Calculated properties

formula & space group & system & theory & remark & result \\
\hline
cleavage of SiHCl3* into SiCl3* + H* on a tetragonal MoSi2(112) slab terminated by Si and pre-covered by 1.8 C6H6 per nm² & - & 1.65 nm² of surface per periodic cell & harmonic transition-state theory on optB88-vdW//rev-vdW-DF2 & the same calculation in rev-vdW-DF2 missed its lab check on clean surfaces' barriers; only an estimate, as no saddle converged; may be too fast, as any rise to the separated fragments isn't counted & lg(k_fwd/s⁻¹) at 200 °C 6.9; lg(k_fwd/s⁻¹) at 300 °C 7.8; lg(k_fwd/s⁻¹) at 400 °C 8.4 \\
bare β-Ga2O3 (010) surface & - & F atom (bonded to Ga of the surface) of reacted MoF6 (split into F4Mo (on Ga and O) and 2 × F (on Ga)), at a coverage of 0.73/nm² & PBEsol ΔSCF on r²SCAN+rVV10 geometries & its lab check passed, but had no case like this; the surface is metastable, as it has a lower form; other products may be lower & EB(F 1s) (adsorbate-free surface E_vac = 0, calibrated to one experimental line) 689.53 eV \\
gas-phase ligand exchange MoO2I2 + Al(N(CH3)2)3 → MoO2(N(CH3)2)I + Al(N(CH3)2)2I & - & - & r²SCAN-D4//ωB97X-D3(BJ) & not checked against measurements & singlet TS enthalpy at 298 K with respect to the isolated reactants (step 2 of 2) -91.7 kJ/mol \\
the gas-phase insertion AlF3 + GeH2 → Al(GeH2F)F2 & - & - & ωB97M-V//ωB97X-D3(BJ) & this method missed its lab check on activation energies & singlet TS enthalpy at 298 K with respect to the isolated reactants (step 2 of 2) -47.4 kJ/mol \\
Na/AlN(10-10) (single adatom, bare surface) & - & - & rev-vdW-DF2 & the same calculation in r2SCAN+rVV10 missed its lab check on barriers & hopping diffusion barrier E_hop along the lowest-barrier direction 0.044 eV; hopping barrier in the direction with the second-lowest diffusion barrier 0.672 eV \\
second TS of Si-N bond breaking in the Si₃N₄ model cluster Si(NHSiH3)2(NH2)-NHSiH3 by HF together with H3PO4 in aqueous solution & - & 3 further explicit waters, etchant at 1 mol/L, its parts already together, associative path; at this point: H transfer & B3LYP-D4/C-PCM & - & distance between the central Si and the leaving N 1.799 angstrom; absolute value of the imaginary frequency 813 cm^-1 \\
monoclinic HfO2 & - & copper–lanthanum defect pair (Cu(i)–La(Hf)), charge +1, spin 1/2, about C1 symmetry, nucleus: La with 7 O at 2.23 to 2.46 Å, part of the defect, 3.07 Å from the atom with the most spin & DD-PBE0 on HSE06 geometries & - & net unpaired spin inside the atomic Voronoi polyhedron -0.002 electrons \\
amorphous In-Zn oxide (In:Zn = 1:5) & - & O atom (bonded to 1 In and 3 Zn; to 1 In and 4 Zn without the defect; 3.05 Å from the defect) at interstitial H (charge -1; as H on metal; nearest metals Zn at 1.6 Å, Zn at 1.8 Å, Zn at 2.2 Å, Zn at 3.3 Å and Zn at 3.3 Å) & LAK on r²SCAN geometries & such values missed their lab check; a learned potential made the glass; usually not the lowest form at this charge; includes a lasting rearrangement of the glass; the sign means little, as η is near 1 & electric quadrupole coupling constant C_Q of the O-17 nucleus 1.57 MHz \\
Al2O3 film on the GaN(0001) substrate & - & O vacancy (charge 0; 1.1 Å into the amorphous Al2O3 from the interface at the Ga face (0001) of GaN; nearest its centre are Al at 1.7 Å, Ga at 1.8 Å and Al at 2.2 Å) in a stack & PBEsol on HSE06 geometries & atoms' shifts narrowly missed their lab check; one small model of the interface; the glass has partly ordered & initial-state Ga 2p BE with the defect minus that without it, for one atom 3.4 Å from the defect center -0.04 eV; initial-state Al 2p BE with the defect minus that without it, for one atom 3.5 Å from the defect center 0.21 eV; initial-state Al 2p BE with the defect minus that without it, for one atom 3.6 Å from the defect center 0.07 eV \\
In interstitial near the amorphous Al2O3/amorphous InGaZn4O7 interface & - & 4.6 Å into the amorphous Al2O3 from interface 1, bonded to 5 O at charge +3, bonded to 1 Al + 3 O at charge +1 & TASK & one site in one model; one charge is only metastable; includes a wider rearrangement of the stack; not converged with the cell's size; the same calculation in HSE06 missed its lab check & defect level (+3/+2) above EV of a-InGaZn4O7 2.29 eV \\
an extra Li atom in amorphous HfO2 & - & Fermi level at mid-gap & HSE06 on r²SCAN geometries & not checked against measurements; a learned potential made the glass & ground-state charge state 1 e \\
amorphous indium-zinc oxide (2:1 In:Zn) & - & Zn atom (bonded to 5 O at 1.98 to 2.21 Å), melt-quench model no. 3, without defects & LAK on r²SCAN geometries & such values missed their lab check; a learned potential made the glass & electric quadrupole interaction constant C_Q(⁶⁷Zn) -12.3 MHz \\
reaction NiCp(NO)* → Ni(Cp)* + NO* on Ni-terminated δ-Ni2Si(100) (axes b < a < c) precovered with 22.9 Ni per nm² & - & 1.05 nm² of surface per periodic cell & harmonic transition-state theory on r²SCAN+rVV10//rev-vdW-DF2 & the same calculation in rev-vdW-DF2 missed its lab check on clean surfaces' barriers; the barrier may be too high, as the path starts above the reactants' lowest state; may include the slab's own magnetism; the program warned about an electronic state; only an estimate, as no saddle converged; may be too fast, as any rise to the separated fragments isn't counted & common logarithm of the reaction probability per molecule striking the surface from the gas at 300 °C 0.0 \\
the reactant complex of the gas-phase protolysis VOCl3 + (CH3)3CNH2 → VO((CH3)3CNH)Cl2 + HCl & - & singlet & PW6B95-D3(BJ)//ωB97X-D3(BJ) & not checked against measurements & ΔH_298 with respect to the isolated reactants -69.8 kJ/mol \\
Si3N4/Al0.25Ga0.75N stack with interfaces on the polar Al0.25Ga0.75N faces & - & Si atom (bonded to 3 N at 1.73 to 2.10 Å and 1 Ga at 2.53 Å; 2.5 Å from the defect's centre; 1.7 Å into the amorphous Si3N4 from the interface at the metal face (0001) of Al0.25Ga0.75N) at a Ga dangling bond (backed by three N) (charge -1; 0.5 Å into the Al0.25Ga0.75N from the interface at the metal face (0001) of Al0.25Ga0.75N) in a stack & PBEsol ΔSCF on HSE06 geometries & atoms' shifts narrowly missed their lab check; one small model of the interface; the defect has rebonded away from its first site; the frozen core made Si's shifts 12% too large in test molecules & defect-induced shift in the Si 2p binding energy of the same atom -1.33 eV; initial-state part of the defect-induced Si 2p BE shift (same atom, with vs. without the defect) -0.99 eV; final-state component of the Si 2p CLS vs. the same atom in the defect-free cell -0.34 eV \\
α-Al2O3 & R-3c, No. 167 & nitrogen–magnesium defect pair (NO–MgAl), charge state +2, C1 symmetry & HSE06 at r²SCAN's lattice & - & average distance between the defect N atom and 2 neighboring O atoms 1.464 angstrom; length of the shortest Mg–O bond at the defect center 1.869 angstrom \\
SiO2(101) (α-cristobalite, 4.9 single silanols/nm²) & - & band of the C-H stretch of CH bonded to two O (one mode per cell) at the reacting site after the step O-HfCl3* + HCOOH → O-HfCl2(O2CH)* + HCl (earlier: HfCl4 binds at O-H and loses Cl as HCl), cell covering 1.6 square nanometres & rev-vdW-DF2 & not checked against measurements; the product may have lower forms & IIR per cell (E ⊥ surface) 2.9 km/mol \\
Sn_Al at the (112)[1-10] symmetric tilt grain boundary in θ-CuAl2 & - & Γ = 1/0.83 atoms/nm² & r²SCAN & not checked against measurements; the fracture surfaces are metastable & Rice-Wang embrittlement energy per solute atom, signed negative for embrittlers and positive for cohesion enhancers, solute at its lowest-energy site on either fracture surface -1.23 eV; change in work of separation per unit area (solute at its most stable site on either fracture surface) -0.24 J/m2; solute segregation energy to the free surface of CuAl2, substitutional bulk reference, most favourable site on either fracture surface (negative favours segregation) -1.52 eV \\
cleavage of SiH3Cl* into SiH2Cl* + H* on a tetragonal WSi2(112) slab terminated by Si and pre-covered by 4.8 CH3 per nm² & - & 1.24 nm² of surface per periodic cell & RPBE//rev-vdW-DF2 & the surface itself rearranges; the layer rearranges into a higher form than its reference, and a lower one may exist; the clean surface's value is doubtful; it binds differently on the clean surface & transition-state destabilization relative to the clean surface, both energies referenced to the gas (positive = less stable) 1.67 eV \\
Be-doped polar orthorhombic Hf0.5Zr0.5O2 (Pca2₁) with Be on 3.12% of cation sites and charge-compensating vacancies on 1.56% of O sites & - & (111) film with εxx = εyy = -2% in the film plane, one Zr16Hf15BeO63 SQS supercell, homogeneous reversal via space group Pbcm, O atoms traversing the cation planes & HSE06 on r²SCAN+rVV10 geometries & not checked against measurements & polarization reversal barrier 148.1 meV per formula unit \\
rutile SnO2 & P42/mnm, No. 136 & carbon-on-oxygen substitution (CO), charge -1, C2v symmetry, local vibrational mode: the only one, mainly a stretch of Sn-C & PBEsol at r²SCAN's lattice & its lab check passed, but had no case like this & wave number within the harmonic approximation 881 cm^-1 \\
GaP (F-43m) with Si on 1.56% of the P sites (3.9×10²⁰ cm⁻³) & - & periodic array of neutral dopants, at the undoped r2SCAN lattice, no spin-orbit coupling & TASK on r²SCAN geometries & not checked against measurements & energy of the lowest VBM-derived level in the doped crystal relative to the undoped VBM -0.378 eV; spectral weight of the lowest sublevel of the split valence band edge 14 %; doping-induced shift of the second-lowest sublevel of the split valence band edge 0.127 eV; share of the valence-band-edge spectral weight in the second-lowest split level 85 % \\
a-Ta2O5 functionalized with OH at 4.7 groups/nm² & - & C atom (in CH3AlCl; bonded to 3 H and Al) of the adsorbed product of the step O-H* + AlMe2Cl → O-AlMeCl* + CH4, at a coverage of 0.79/nm² & PBEsol ΔSCF on r²SCAN+rVV10 geometries & its lab check passed, but had no case like this; one small patch, and a learned potential made the glass; the surface is metastable, as it has a lower form; the product may have lower forms & EB(C 1s) (adsorbate-free surface E_vac = 0, calibrated to one experimental line) 287.68 eV \\
vapor-phase exchange reaction [V(N(CH3)2)4] + AlH3 → [VH(N(CH3)2)3] + AlH2(N(CH3)2) & - & - & r²SCAN-D4//ωB97X-D3(BJ) & not checked against measurements & transition-state enthalpy at 298 K relative to the separated reactants, doublet path, step 1 of 2 -16.8 kJ/mol \\
CH3CH2OH adsorbed on Mo(110) precovered with 1.1 PhMe per nm² & - & 1.75 nm² of surface per periodic cell & r²SCAN+rVV10//rev-vdW-DF2 & the same calculation in rev-vdW-DF2 missed its lab check on clean surfaces; the clean surface's cell may differ in width & change in adsorption energy relative to the clean surface (positive = weaker binding) 0.13 eV \\
clean NiSi(010) slab (Miller indices referred to the Pnma cell with b shortest) & - & surface Ni atom (bonded to 4 Si, and to Cl of the adsorbate; 0.1 Å above the adsorbate-free surface's top heavy atom; one of 2 alike) beside intact adsorbed PCl3, at a coverage of 0.89/nm² & r²SCAN on r²SCAN+rVV10 geometries & the thin slab distorts; the surface is metastable, as it has a lower form; at best metastable, as a reacted form is lower & ground-state Bader charge of Ni -0.33 e; Bader charge of Ni with the core hole (hole charge included) 0.03 e; range of initial-state Ni 2p3/2 core-level shifts among like atoms (max − min) 0.05 eV \\
ScN & Fm-3m, No. 225 & shear plane (111), shear direction [11-2], remaining stresses zero & r²SCAN & - & strain normal to the shear plane at 1.4% shear strain 0.0 %; strain normal to the shear plane at 3.5% shear strain 0.1 %; strain normal to the shear plane at 7% shear strain 0.4 % \\
m-ZrO2 & - & nitrogen–gallium defect pair (NO–GaZr), charge +3, spin 1/2, on the O site with 3 Zr at a mean 2.09 Å, about C1 symmetry, nucleus: Zr with 7 O at 2.07 to 2.31 Å, 3.26 Å from the atom with the most spin & HSE & the isotropic part is numerically unsure by about 3 MHz; the isotropic part lacks core polarization & ⁹¹Zr isotropic hyperfine coupling constant -17.4 MHz \\
amorphous indium-gallium oxide (3:1 In:Ga) & - & Ga atom (bonded to 4 O at 1.81 to 1.96 Å), melt-quench model no. 8, without defects & LAK on r²SCAN geometries & such values missed their lab check; a learned potential made the glass & ⁷¹Ga quadrupolar coupling constant C_Q 28.0 MHz \\
(0001)-oriented wurtzite Ga0.67Sc0.33N between short-circuited silicon-terminated NiSi2(111) electrodes & - & 8 cation planes, zigzag-chain alloy, strained fluorite-type NiSi2 electrodes, atomically sharp interfaces, single domain & LDA on r²SCAN+rVV10 geometries & not checked against measurements & through-thickness electric field in the film (positive along P, negative against it) -0.4 MV/cm \\
gaseous AsH(OiPr)2 & - & name: diisopropoxyarsine & G0W0@ωB97X-D3(BJ)//ωB97X-D3(BJ) & - & ionization energy of occupied level 1, counted from the highest, degenerate levels grouped 9.7 eV; ionization energy of occupied level 2, counted from the highest, degenerate levels grouped 10.2 eV; ionization energy of occupied level 3, counted from the highest, degenerate levels grouped 10.4 eV; ionization energy of occupied level 4, counted from the highest, degenerate levels grouped 11.2 eV; ionization energy of occupied level 5, counted from the highest, degenerate levels grouped 11.9 eV; ionization energy of occupied level 6, counted from the highest, degenerate levels grouped 12.8 eV \\
tetragonal SrTiO3 & I4/mcm, No. 140 & magnesium–fluorine defect pair (MgTi–FO), charge 0, spin 1/2, on the O site with 4 Sr and 2 Ti at a mean 2.49 Å, about C1 symmetry, nucleus: O with 1 Ti at 1.84 Å, 1 Mg at 2.01 Å and 4 Sr at 2.72 to 2.85 Å, 2.78 Å from the atom with the most spin & HSE & this charge is never the stable one; some of the distortion may be the host's own & a_iso(¹⁷O) -9.43 MHz; A_dip(¹⁷O) (A∥ = A_iso + 2A_dip) -8.43 MHz; ¹⁷O quadrupolar coupling constant CQ -1.02 MHz; ηQ 0.26; net unpaired spin inside the atomic Voronoi polyhedron 0.048 electrons; s contribution to the site's PAW-sphere spin magnetisation 0.002 electrons \\